ordered Sn1.5Si2.5GeC3 (space group P1, #1), nitrogen incorporated on the carbon sublattice (site 4 of 6), 1 in 12
functional: DFT (r2SCAN)
density of states within about 0.4 eV of the Fermi level: 0.149 states/eV per atom

ordered LaAg2In0.5Ga1.5 (space group P-4m2, #115), neutral lanthanum vacancy, 30-atom cell
functional: DFT (r2SCAN)
density of states within about 0.4 eV of the Fermi level: 0.530 states/eV per atom